Simulation summary

CdTiPAs (R3m, no. 160) by PET-MAD-S 1.6 (machine-learned potential) -> lowest q = 0 optical phonon frequency ν_opt (minus sign if imaginary) 53.15 cm⁻¹